DFT results

| Crystal | Case | Theory | Remark | Adsorption energy before reaction (negative if bound) [eV] | Reaction energy (from the separated reactants to the product) [eV] | Energy of the same dissociation (from the separated reactants to its lowest product found, which may be bonded otherwise than in the equation) [eV] |
|---|---|---|---|---|---|---|
| clean InP(110) | etch step HBr(g) → Br (on 1 In) + H (on 1 P) (HBr splitting its H-Br bond, starting over In and P), 1.47 nm² surface cell | r2SCAN+rVV10 | not checked against measurements | -0.43 | -1.60 | -1.74 |